Calculated properties

Q: What does HSE06 on r2SCAN+rVV10 geometries give for La/Ga co-doped CaTiO₃ perovskite (2 La replacing Ca and 2 Ga replacing Ti per 8 f.u.) (single SQS, relaxed to zero stress) (remark: not checked against measurements; the perovskite cell's tilts and polarity may come from its cation order)?
A: The energy with respect to 0.75 CaTiO₃ + 0.25 LaGaO₃ in their perovskite phases is 17.7 meV per formula unit.